Computed values

* Pb2CdTeO6 (C2/c): Meep, on r²SCAN with the gap of HSE06 zone efficiency of a planar lens at 633 nm 44 %
* TiGe4O10 (P-1, No. 2), gap: own, wavelength: 633, pitch: 285, height: 316: Meep, on r²SCAN zone efficiency of a planar lens at 633 nm 38.5 %